Computed values

Formula, Space group, System, Theory, Result
AlMnAu2, P4/mmm, -, r2SCAN + SOC, orbital moment of Mn for c-axis magnetisation -0.008 Bohr magnetons; Mn orbital moment for magnetization along [110] -0.009 Bohr magnetons
Heusler GaMnRu2, Fm-3m, -, r2SCAN + SOC, Ru orbital moment for magnetization along [1 1 −1] 0.019 Bohr magnetons; Mn orbital moment for magnetization along [1 1 −1] 0.027 Bohr magnetons
Au2AgMg8, C2/m, -, r²SCAN, EFG tensor eigenvalue V_zz for Au 11.0 ×10²¹ V/m²; asymmetry parameter of the electric field gradient at Au 0.15; absolute value of eQV_zz/h at the gold nucleus 146 MHz; highest pure quadrupole resonance frequency of gold 73.2 MHz
GaInSr3, Cmcm, -, r²SCAN, EFG tensor eigenvalue V_zz for In -2.81 ×10²¹ V/m²; asymmetry parameter of the electric field gradient at In 0.02; absolute value of eQV_zz/h at the indium nucleus 52.5 MHz; highest pure quadrupole resonance frequency of indium 8.76 MHz; EFG tensor eigenvalue V_zz for Ga -1.80 ×10²¹ V/m²; asymmetry parameter of the electric field gradient at Ga 0.03
FeMo2, I4/mcm, -, r²SCAN, critical temperature for antiferromagnetic order 203 K; magnetic ordering temperature in the mean-field approximation 251 K; Weiss temperature 93 K; maximum magnon propagation speed 47 km s⁻¹; lowest spin-wave speed c_min 33 km s⁻¹
AgAuP3, C2/m, 197Au Mössbauer spectrum, r²SCAN, Au quadrupole splitting -5.89 mm/s; EFG tensor eigenvalue V_zz for Au -55.4 ×10²¹ V/m²; asymmetry parameter of the electric field gradient at Au 0.11
LaPtAuIn2, P4/nmm, -, r²SCAN, EFG tensor eigenvalue V_zz for Pt 0.59 ×10²¹ V/m²; asymmetry parameter of the electric field gradient at Pt 0.00
Na2OsO4, P-62m, -, r²SCAN, EFG tensor eigenvalue V_zz for Os 12.2 ×10²¹ V/m²; asymmetry parameter of the electric field gradient at Os 0.07; absolute value of eQV_zz/h at the osmium nucleus 254 MHz; highest pure quadrupole resonance frequency of osmium 127 MHz